Simulation summary

Within HISS, a sheet of Sn2Mo2S5Se3 (Cm) (2 layers) (remark: doubtful) is found to have a conduction band minimum below the vacuum level of 4.96 eV.